First-principles data

With r²SCAN, we obtain for a dilute La dopant in TaVB3 (Cmcm) an E_sol(La) of 4.52 eV, a dissolution energy of lanthanum at saturation of 6.17 eV and a misfit volume of La of 14.1 Å^3.